r²SCAN predicts that the O-site F dopant in amorphous InGaZnO (In/Ga/Zn = 2/3/1) (charge -1, as a fluoride ion, with two electrons trapped near it, with F bonded to Ga at 1.89 Å, In at 2.21 Å) (remark: a learned potential made the glass; in a larger cell the conduction band may take its electrons) has a highest harmonic LVM wavenumber of the defect in a rigid host of 445 cm⁻¹ and a Bader charge on that F atom of -0.80 e.
r2SCAN+rVV10 gives the short-circuited Pt(111)/Pca2_1-Hf0.5Zr0.5O2(001)/Pt(111) heterostructure (8 cation planes thick, ordered alloy, fcc Pt strained to fit the film, abrupt single-domain model, polarization counted from cubic fluorite, polarized from bottom to top, with one O moved from the film's outermost layer into the electrode at the bottom interface, one per 53 Å², neutral cell, planes counted from the interface that the polarization points away from) (remark: not checked against measurements; the electrode is strained by up to 5.7%; an electrode reconstructed) a mean cation Bader charge q_Bader in cation plane 1 of 2.58 e, a mean cation Bader charge q_Bader in cation plane 2 of 2.67 e, a mean cation Bader charge q_Bader in cation plane 3 of 2.67 e, a mean cation Bader charge q_Bader in cation plane 4 of 2.67 e, a mean cation Bader charge q_Bader in cation plane 5 of 2.67 e and a mean cation Bader charge q_Bader in cation plane 6 of 2.68 e.
PBE0-D3(BJ) predicts that gaseous La(hfac)3 (hfac: hexafluoroacetylacetonato) has a d_La-O (central atom-ligand bond) of 2.407 angstrom, an intrinsic atomic orbital charge on the central La of 1.45 e and a central-atom La charge from Bader charge analysis of 2.35 e.
r2SCAN on r2SCAN+rVV10 geometries predicts that one CO molecule in organosilicate glass (SiCOH) with two methyl groups to three Si (modelled as Si27C18O45H54) (at one cell's lowest site, centred 2.77 Å from the nearest atom of the undisturbed glass, closest contact C to H 2.60 Å) (remark: not checked against measurements; the glass is a bond-switching model) has a dissolution energy (referenced to the free gas, negative if favorable) of -0.04 eV.
r2SCAN+rVV10 gives the reaction B-C + NH3 → B-NH2 + H-C of one molecule with one B-C bond in H-containing amorphous SiBCN (8 at.% H, simulated as Si28B24N54C8H10) (at one 1.64 Å bond picked for a low transition state and for a low product, with the attacked B bonded to 1 N and 2 C, and the leaving C to 2 B and 2 Si at angles of 91°, 117° and 121° to the bond, in the product) (remark: the glass is a bond-switching model) an atoms-in-molecules (AIM) charge on the B undergoing attack of 2.10 e, a partial charge (Bader) on the leaving C of -2.05 e, a Bader charge of the nitrogen from the molecule of -1.63 e and an atoms-in-molecules (AIM) net charge of the transferred hydrogen of 0.03 e.
PBE0-D3(BJ)//ωB97X-D3(BJ) predicts that dissociative ionization of gaseous MoO2F2 into MoOF2 + O⁺ + 2 e⁻ by electron impact (remark: not checked against measurements) has a thermochemical threshold at 0 K of 19.97 eV.
harmonic transition-state theory on rev-vdW-DF2 gives the reaction Ru(cyclo[CH2CHCHCHCHCH])* → Ru* + cyclo[CH2CHCHCHCHCH]* on Ru/Si-terminated CsCl-type RuSi(110) (remark: this method missed its lab check on barriers; a much lower path may exist; DFT didn't follow the whole path) a log₁₀ of the forward rate constant kf (s⁻¹) at 200 °C of -8.0, a log₁₀ of the forward rate constant kf (s⁻¹) at 300 °C of -4.5, a log₁₀ of the forward rate constant kf (s⁻¹) at 400 °C of -2.1 and a log10 of the reverse reaction rate per site in s⁻¹ at unit coverages and 300 °C of 6.3.
PBEsol (partly with r2SCAN force constants) + T-matrix and Boltzmann transport gives O replacing N in w-aluminum nitride (charge state +1, free-carrier scattering neglected, defect concentration 1 × 10²⁰ cm⁻³) (remark: the same calculation in r2SCAN missed its lab check on dopants that give free carriers) a mean inverse phonon lifetime at 2 THz from the defect mass difference alone of 0.00071 ns⁻¹, a mean inverse phonon lifetime at 3 THz from the defect mass difference alone of 0.0036 ns⁻¹, a mean inverse phonon lifetime at 4 THz from the defect mass difference alone of 0.012 ns⁻¹, a mean inverse phonon lifetime at 6 THz from the defect mass difference alone of 0.075 ns⁻¹, a mean inverse phonon lifetime at 8 THz from the defect mass difference alone of 0.26 ns⁻¹ and a mean inverse phonon lifetime at 12 THz from the defect mass difference alone of 0.16 ns⁻¹.
LDA gives N-substituted o-HfO2 (Pca2₁, polar) with N on 3.12% of anion sites and compensating vacancies on 1.56% of O sites (σ = 0, Hf32O61N2 supercell) (remark: not checked against measurements) a tr(ε∞)/3 of 5.24.
scalar-relativistic PBE0 predicts that the isolated neutral Kr–Tc diatomic system (head-on approach along the lowest potential curve found, at the stated c.m. energy) (remark: not checked against measurements) has a r_min at 1 eV of 2.357 angstrom, a r_min at 3 eV of 2.042 angstrom, a r_min at 10 eV of 1.720 angstrom, a r_min at 30 eV of 1.443 angstrom, a r_min at 100 eV of 1.151 angstrom and a r_min at 300 eV of 0.901 angstrom.
r2SCAN+rVV10 predicts that the reaction O-H* + SiPh(OMe)3 → O-SiPh(OMe)2* + MeOH (first ligand exchange) on silanol-terminated SiO2(101) in the α-cristobalite structure, αOH = 4.9 OH/nm² (single silanols only) (1.63 nm² slab cell) (remark: this method missed its lab check on barriers; a higher saddle may lie on the way) has an activation barrier relative to the adsorbed state of 1.13 eV, a TS energy vs. separated reactants of -0.04 eV, a reverse barrier height with respect to the products in their adsorbed state of 1.02 eV and an overall barrier height, largest energy difference between any state and a later, higher one, counting desorption of 1.13 eV.
rev-vdW-DF2 gives Hf(HI)N on the mixed hafnium/nitrogen-terminated HfN (100) surface (remark: the program warned about an electronic state; some starts fell apart, so it may be short-lived) a q_ads (Bader) of -0.57 e, a Δφ on adsorption at 1.03 nm² per adsorbate of 0.91 eV and a highest-frequency harmonic mode of the adsorbate of 1247 cm⁻¹.
TASK gives interstitial H near the interface of pseudomorphic Si0.5Ge0.5 on Si(001) (8.1 Å into the Si0.5Ge0.5 from interface 1, bonded to 1 Ge + 1 Si at charge +1, bonded to 1 Si at charge -1) (remark: one site in one model; the same calculation in HSE06 missed its lab check) a (+1/-1) charge transition level above the VBM of Si0.5Ge0.5 of 0.15 eV.
r2SCAN-D4/SMD//B3LYP-D4 predicts that the breaking of the Si-O bond in a cluster model of SiO2, SiF3-OSi(OH)F2, on reaction with H3PO4 in the aqueous phase (extra explicit waters: 3, etchant: 1 M, mechanism: associative) (remark: this method missed its lab check) has a Gibbs free energy of activation ΔG‡ at 25 °C for the greatest climb from the reactants or any previously reached minimum of 49.6 kJ/mol and a base-10 logarithm of the per-bond Eyring rate in s⁻¹ at 25 °C and an etchant concentration of 1 mol L⁻¹ of 4.1.
optB88-vdW//rev-vdW-DF2 gives the reaction MoCl4* → MoCl3* + Cl* on Mo(110) precovered with 8.0 Cl per nm² (1.12 nm² cell) (remark: the same calculation in rev-vdW-DF2 missed its lab check on clean surfaces' barriers; the layer rearranges into a higher form than its reference, and a lower one may exist; an adsorbed state may be short-lived; the barrier may be far too high, as the path may not begin at the reactant's lowest pose) an activation energy (Ea) relative to the adsorbed reactant state of 0.48 eV.
ωB97M-V//ωB97X-D3(BJ) predicts that dissociative electron capture by gaseous SbH2I to give SbH2⁻ and atomic iodine (remark: not checked against measurements) has a thermochemical threshold at 0 K of 0.68 eV.